{"formula": "isolated slab with 2 metal-atom layers built from bulk P42/nmc HfO₂ in the (110) orientation", "case": "indexing cell: 3.6 × 3.6 × 5.2 Å, surface substitution: O → 2 F, count on each face: 2 per 26 Å² cell", "xc": "one-shot HSE06 on r2SCAN+rVV10 orbitals and geometries", "remark": "not checked against measurements", "energy of the crystal that it was cut from relative to the bulk monoclinic (P21/c) phase [meV per cation]": 155.5}
{"formula": "a free-standing (111) film of 5 cation layers cut from polar orthorhombic (Pca21) ZrO2", "case": "polar axis c, 1×2 cell, with 3 × (F⁻ added on the positive face and O replaced by F on the negative face) per 92 Å² cell", "xc": "r2SCAN+rVV10", "remark": "not checked against measurements", "energy of the crystal that it was cut from relative to the bulk monoclinic (P21/c) phase [meV per cation]": 34.8, "vacuum level at the polarization's positive face minus that at its negative face [eV]": 0.38, "change in ionisation energy from the bare film (from the bulk band edge, mean of both faces) [eV]": -0.53}